* H-terminated Si0.5Ge0.5(100)-(2×1) (one H per dimer atom), surface Ge atom (bonded to 2 H and 2 Ge; 0.1 Å above the adsorbate-free surface's top heavy atom) beside intact adsorbed O3, surface coverage 0.82 nm⁻²: r2SCAN+rVV10 (remark: one random arrangement of the alloy; at best metastable, as a reacted form is lower; a bond of the surface opens) length of the shortest germanium–hydrogen bond 1.53 Å, d_max(Ge–H) 1.54 Å, lower end of the Ge–Ge bond-length range 2.42 Å, longest Ge-Ge bond distance 2.43 Å